First-principles data

r²SCAN predicts that ZrAu6Al2 [P-3m1] has a resistivity times mean free path along worst axis of 23.1 ×10⁻¹⁶ Ω m². r²SCAN predicts that Co4NiPt [Pmmm] has a resistivity times mean free path along worst axis of 9.17 ×10⁻¹⁶ Ω m² and a spin polarisation of current of 49 %. r²SCAN predicts that Ti2Te3 [No. 12] has a resistivity times mean free path along worst axis of 116 ×10⁻¹⁶ Ω m² and a spin polarisation of current of 65 %. r²SCAN gives Pd6CuZn2 [No. 136] a resistivity times mean free path along worst axis of 39.9 ×10⁻¹⁶ Ω m².